With r2SCAN meta-GGA, we obtain for the (110) surface of MgLa₂Al (Fm3̄m) (t_film = 10.8 Å) a N(E) within ~0.2 eV of E_F of 0.790 states/eV per atom.

With DFT (PBEsol), we obtain for Li substituting for Ti in TiAu4 (C2/m) (1 in 6) a substitution energy E_sub of -0.18 eV.

With AM05, we obtain for an O_{N} center (next to 2 Ti and 4 Zr) in Zr₃TiN₄ (C2/m) (x_O = 25%) a N(E) within ~0.4 eV of E_F of 0.388 states/eV per atom.

With r2SCAN meta-GGA, we obtain for the (10-10) surface of Hf2VC3 (P-3m1) (5.5 Å film) a WF of 3.39 eV.

With SCAN, we obtain for a sheet of epsilon-InSe (P-6m2) (3 layers) an E_vac − E_VBM of 5.72 eV.

Calculations on BaSnZnSb₂ (Cmc2₁) with OFR2 (remark: doubtful: it includes the strain energy of another functional's geometry) yield an E_f of -0.49 eV/atom.

With rev-vdW-DF2, we obtain for a Pb_{Al} center (11-fold site) in Pt₂Al₃ (P3̄m1) (sublattice concentration 1/27) a N(E) within ~0.4 eV of E_F of 0.188 states/eV per atom.

With WC, we obtain for a Se_{S} center in Sc₂S (P6₃mc) (sublattice concentration 1/8) a N(E) within ~0.4 eV of E_F of 0.984 states/eV per atom.

Calculations on a Vac_{Ba}⁰ center (8-fold site) in Ba₂AlTe₄ (P2₁/m) (simulation box of 28 atoms) with AM05 (remark: doubtful: the cells may differ in a second way, such as a distortion that only some of them made, so their differences needn't come from the stated change) yield a N(E) within ~0.4 eV of E_F of 0.592 states/eV per atom.

Measurements on bulk MgBi2O6 (P42/mnm) find an optical gap of 1.61 eV (diffuse reflectance). With HISS+SOC, we obtain for the (001) surface of trirutile MgBi₂O₆ (t_film = 14.7 Å) a computed VBM–CBM gap of 2.55 eV.

Measurements on CdSe (wurtzite, P63mc) find an electron affinity of 4.95 eV (300 K). With r2SCAN meta-GGA, we obtain for the (100) surface of cadmium(II) selenide (CdSe) (Pmmn) (t_film = 4.3 Å) an electron affinity of 3.82 eV.

Calculations on a Hf_{Zr} center in Tl₂PbZrSe₄ (C2/c) (sublattice concentration 1/4) with r2SCAN meta-GGA yield a computed largest energy gap near the Fermi level of 0.955 eV and a computed energy of the lowest unoccupied state relative to the highest occupied state of 0.955 eV.

With r2SCAN meta-GGA, we obtain for the (010) surface of ScHf₅C₆ (C2/m) (t_film = 14.7 Å) an average nearest-neighbor distance ⟨d_NN⟩ of 2.260 Å, a film thickness measured between the outermost atomic centers of 13.08 Å and a minimum nearest-neighbour distance of 2.160 Å.

Calculations on a Zn_{Ga}⁰ center (10-fold site) in Zn₇Ga₃ (P1̄) (simulation box of 30 atoms) with DFT (PBEsol) yield an average displacement of first-nearest-neighbor atoms away from the defect site of -0.040 Å and a largest atomic shift in the host crystal of 0.093 Å.

With r2SCAN meta-GGA, we obtain for a Vac_{Au}⁰ center (site 1 of 3) in MnAu₅Zn₂ (Pbam) (32-site supercell, all Δμ = 0 relative to the elemental phases) a ΔE_f of 0.54 eV.

With PET-OMAD-S (machine-learned potential), we obtain for Mg₄La₂AuAg (Amm2) an atomic volume of 24.4 Å³ per atom.